With r2SCAN, we obtain for the (100) surface of SrAg2O2 [I41/amd] (remark: may be polar) a surface energy per unit area of 0.8 J/m².
Calculations on a (11-20)-oriented surface of Bi1 Cu1 Se2 [P3m1] with r2SCAN+rVV10 yield a surface energy per unit area of 0.5 J/m².
With r2SCAN, we obtain for a (210)-oriented surface of Fe9 Pd3 Rh4 [Pm-3m] a surface energy per unit area of 2.1 J/m².
With r2SCAN, we obtain for the (101) surface of Fe2CuBe2Al [P4/mmm] a surface energy per unit area of 2.1 J/m².
Calculations on the (010) surface of C2SO4F4 [P21/c] with r2SCAN+rVV10 yield a surface energy per unit area of 0.1 J/m².
Calculations on a (191)-oriented surface of Co3 Ni1 Pt5 [Cmcm] with r2SCAN yield a surface energy per unit area of 1.8 J/m².
With r2SCAN, we obtain for a (01-14)-oriented surface of Al1 O2 Pt3 [P3m1] a surface energy per unit area of 1.6 J/m².
Measurements on O2 Si1 (phase not stated) find a mean surface energy of 0.287 J/m². With r2SCAN+rVV10, we obtain for a (20-1)-oriented surface of O2 Si1 [C2] a surface energy per unit area of 0.5 J/m².